Simulation summary

CaLuNi2P2 (space group P63/mmc) by DFT (r2SCAN) => volume 17 Å³/atom
Na2CuAs (space group Cmcm) by DFT (r2SCAN) => volume 21 Å³/atom
AlSiCN (space group #156) by r²SCAN+rVV10 => volume 10 Å³/atom
Y2PPo (space group R-3m) by r²SCAN+rVV10 => volume 27 Å³/atom
CsMgAs (space group P4/nmm) by r²SCAN+rVV10 => volume 30 Å³/atom
NaPdSn (space group Pnma) by DFT (r2SCAN) => volume 22 Å³/atom
Hg2Sb4O5Br4 (space group #5) by DFT (r2SCAN) => volume 26 Å³/atom
ordered BiI2.5Cl0.5 (space group #8) by r²SCAN+rVV10 => volume 42 Å³/atom
AuCrGeS4 (space group #10) by DFT (r2SCAN) => volume 22 Å³/atom
phosphorus triiodide (space group #185) by r²SCAN+rVV10 => volume 40 Å³/atom
Sb2TeI (space group #166) by r²SCAN+rVV10 => volume 35 Å³/atom
RbI2Br (space group #62) by r²SCAN+rVV10 => volume 39 Å³/atom
SrP2O6 (space group P21/c) by r²SCAN+rVV10 => volume 14 Å³/atom
BaCaAs2O7 (space group #5) by r²SCAN+rVV10 => volume 16 Å³/atom
K3CdGa8 (space group #119) by DFT (r2SCAN) => volume 25 Å³/atom
Ca2MnCdSb2F2 (space group P-4m2) by DFT (r2SCAN) => volume 21 Å³/atom